Simulation summary

Compound  Space group  Case  Theory  Remark  Result
Ru deposition on an Ru(10-11) substrate by thermal ALD with sequential exposures to Ru(MeNC(Me)NMe)2(CO)$_{2}$ and H$_{2}$O  -  doses: 10 Pa for 2 s then 100 Pa for 10 s, with 5 s purges, Me-amd: N,N'-dimethylacetamidinate  a mean-field microkinetic model on rev-vdW-DF2 (worse than guessing on published processes)  this model missed its lab check; the precursor already loosens a ligand as it lands; the model has no sink for the precursor's carbon, so any that stays limits growth; no growth of Ru, with solid C favoured; that may be false, as this functional puts deposition too far uphill  net Ru growth per cycle at 100 °C 0.010 atoms/nm²
cubic Y$_{2}$O$_{3}$  Ia-3  Si$_{\mathrm{Y}}$-V$_{\mathrm{Y}}$ associate, charge -2, on the Y site with 6 O at 2.25 to 2.33 Å, atom: O with 1 Si at 1.64 Å and 2 Y at 2.43 to 2.46 Å, 1.6 Å from the defect  r2SCAN ΔSCF  such values missed their lab check  O 1s binding energy shift with respect to the pristine bulk 0.00 eV; O 1s initial-state CLS vs. defect-free bulk -0.50 eV; screening contribution to the O 1s binding-energy shift with respect to the pristine crystal 0.50 eV
β-Si$_{3}$N$_{4}$  P6$_{3}$/m  B$_{\mathrm{Si}}$-Si$_{\mathrm{N}}$ associate, 3-coordinate N site, mean N–Si bond length 1.73 Å, spin-only moments 1 μB (charge +1) and 0 μB (charge 0)  DFT (r2SCAN)  the same atoms are lower as another defect; this method missed its lab check  charge-state transition level (1+/0) referenced to the VBM 1.15 eV; charge-state transition level (1+/0) under the CBM 3.84 eV
gas-phase silylation reaction MoF$_{6}$ + Si$_{2}$Cl$_{6}$ → Mo(SiCl$_{3}$)F$_{5}$ + SiCl$_{3}$F  -  -  ωB97X-D3(BJ)  -  length of the reacting Mo–F bond in the first reactant 1.82 Å; Mayer bond order in reactant 1 of the Mo–F bond involved in the reaction 0.97; q(Mo) (Hirshfeld, reactant 1) 1.15 e; Si-Si bond length (reacting bond, second reactant) 2.31 Å; Si-Si Mayer bond order (reacting bond, second reactant) 0.90; Hirshfeld stockholder charge on the Si atom where the second reactant reacts 0.24 e
4H-SiC  P6$_{3}$mc  C$_{\mathrm{Si}}$-F$_{\mathrm{i}}$ associate, Si_h site, net magnetic moment 0 μB when the charge is +1 and 1 μB when it is 0  DFT (r2SCAN)  one charge is never the lowest (negative U)  total mass-weighted distortion ΔQ (+1/0) 1.06 amu^½ Å; largest atom displacement on changing charge state, +1/0 0.17 Å
shorted metal-ferroelectric-metal structure of Pca2_1 Hf$_{0.5}$Zr$_{0.5}$O$_{2}$(001) with W(110) as top and bottom electrodes  -  8 cation planes thick, ordered alloy, bcc W strained to fit the film, abrupt single-domain model, polarization counted from cubic fluorite, with Mo in place of the metal of the electrode's first plane at its top interface, polarized toward the top interface, at the interface that the polarization points away from  r2SCAN+rVV10  not checked against measurements  interfacial separation (outermost film cations to first electrode plane) 2.79 Å; vertical buckling in the electrode's terminating layer at the interface 0.23 Å; area-normalized Bader charge of the adjacent half-electrode 3.21 e/nm²; average Bader charge per O atom in the film's outermost O layer -1.26 e; z(outermost O) − z(outermost cations) in the film (z pointing outward) 1.48 Å
HfO$_{2}$/SiO$_{2}$ (IL)/Si(001)  -  O atom (bonded to 4 Hf at 2.06 to 2.56 Å; 1.1 Å from the defect's centre; 1.9 Å into the amorphous HfO2 from the SiO2/HfO2 interface nearest the channel's upper face) at an O vacancy (charge +2; 1.6 Å into the amorphous HfO2 from the SiO2/HfO2 interface nearest the channel's upper face) in a stack  r2SCAN ΔSCF on HSE06 geometries  atoms' shifts narrowly missed their lab check; one small model of the interface; includes a wider rearrangement of the stack; atoms move off their sites; the defect has rebonded away from its first site; a final state kept from drawing electrons into an empty level; without the defect, a final state kept from drawing electrons into an empty level  E$_{B}$(O 1s, with defect) − E$_{B}$(O 1s, same atom without defect) 0.72 eV
non-defective Si-O bond near the SiO$_{2}$-on-4H-SiC interface (polar faces)  -  1.7 Å into the amorphous SiO2 from interface 1, the Si face, (0001), of 4H-SiC against SiO2, total charge 0, reaction: among the atoms of Si-O + HF, a step that breaks F-H and forms Si-F and O-H  DFT (r2SCAN)  one path at one site in one model; a more direct path may be much lower; not checked against measurements  energy barrier from the initial state to the transition state 1.08 eV; activation energy of the reverse reaction 0.18 eV
gaseous VF5  -  name: vanadium pentafluoride  binary-encounter-Bethe (BEB) theory on G0W0 levels//ωB97X-D3(BJ)  not checked against measurements  Maxwellian electron-impact ionization rate coefficient at T$_{e}$ = 2 eV 1.7e-17 m³/s; Maxwellian electron-impact ionization rate coefficient at T$_{e}$ = 3 eV 3.3e-16 m³/s; Maxwellian electron-impact ionization rate coefficient at T$_{e}$ = 5 eV 4.2e-15 m³/s; Maxwellian electron-impact ionization rate coefficient at T$_{e}$ = 10 eV 3.5e-14 m³/s
(101) face of α-cristobalite (SiO$_{2}$) bearing 4.9 single silanols (≡Si–OH) per square nanometre  -  reaction O-H* + Ti(NEtMe)4 → O-Ti(NEtMe)3* + HNEtMe (first ligand exchange), lateral cell size 1.63 nm²  RPBE//r2SCAN+rVV10  r2SCAN+rVV10 missed its lab check on barriers; a higher saddle may lie on the way; the saddle covers only a later part of the step; the saddle covers only part of the step  E$_{a}$,rev (from adsorbed products) 0.08 eV
decomposition of AlH(CH$_{3}$)$_{2}$* to AlH(CH$_{3}$)* + CH$_{3}$* on Cl-covered Al/Ni-terminated NiAl(110) at 7.5 Cl/nm²  -  lateral cell area: 0.94 nm²  optB88-vdW//rev-vdW-DF2  this method puts whole depositions too far uphill; the layer rearranges into a higher form than its reference, and a lower one may exist  reaction energy at infinite separation of the adsorbed species -0.38 eV
SnO2 (P42/mnm) with As on 2.08% of the Sn sites (5.7×10²⁰ cm⁻³)  -  periodic array of neutral dopants, at the undoped r2SCAN lattice  DFT (r2SCAN)  not checked against measurements  SOC correction to E$_{F}$ − E$_{C}$ in a rigid-band model of the pristine host at equal electron density -0.001 eV
amorphous oxide of In and Zn in the atomic ratio 1:5  -  O atom (bonded to 1 In and 3 Zn; 3.39 Å from the defect) at an O vacancy holding two H (charge 0; as two H on metals; the missing O was bonded to 2 In and 2 Zn; nearest metals Zn at 2.1 Å, Zn at 2.1 Å, In at 2.2 Å, In at 2.8 Å and Zn at 3.2 Å)  HSE06 on r2SCAN geometries  such values missed their lab check; a learned potential made the glass  ¹⁷O QCC (C_Q) -2.56 MHz
GaN  -  point defect Pt$_{\mathrm{i}}$, charge +1, spin 1/2, about C1 symmetry, nucleus: Pt with 3 N at 1.95 to 2.45 Å and 5 Ga at 2.23 to 2.67 Å, part of the defect and with the most spin  PBEsol on HSE06 geometries  -  spin density integrated over the atom's Voronoi cell 0.297 electrons
AlN  -  S$_{\mathrm{N}}$-Zr$_{\mathrm{Al}}$ associate, charge +1, spin 1/2, about Cs symmetry, nucleus: Zr with 4 N at 2.04 to 2.42 Å and 1 S at 2.44 Å, part of the defect and with the most spin  r2SCAN on HSE06 geometries  -  spin density integrated over the atom's Voronoi cell 0.569 electrons
tetragonal (P42/nmc) ZrO2 with Sr on 6.25% of the cation sites and compensating vacancies on 3.12% of the O sites  -  clamped to the polar phase's (111) plane at +2% biaxial strain, in its own lowest orientation, one quasi-random Zr30Sr2O62 cell  r2SCAN+rVV10  -  (σ$_{xx}$ + σ$_{yy}$)/2 with z along the plane normal, tensile positive 3.8 GPa